NbAu2 on AlN(10-10) / r²SCAN / interface energy 1.57 J/m²
Ca$_{3}$PN(100) (Pm$\bar{3}$m)/TeO$_{2}$(101) (P4$_{1}$2$_{1}$2) stack / r2SCAN+rVV10 with HSE06 band edges / valence offset (film less substrate) 3.29 eV / conduction offset (film less substrate) 0.78 eV
Pd(111)/TiN(110) interface / r2SCAN+rVV10 / work of separation 3.69 J/m² / work of adhesion (at most twice the metal's surface energy) 3.69 J/m² / contact angle 17 degrees / spacing 2.06 Å
Bi in place of Si at the interface of NiSi(010) on Si(001), 1.69×10¹⁴ per cm² / HSE06 (remark: an idealized interface; the same calculation in r2SCAN failed its lab check) / segregation energy (from the interior of Si) -0.94 eV / segregation energy (from the interior of NiSi) -1.59 eV / partition energy (inside NiSi less inside Si) 0.65 eV / shift of the electron barrier (doped less clean) -0.23 eV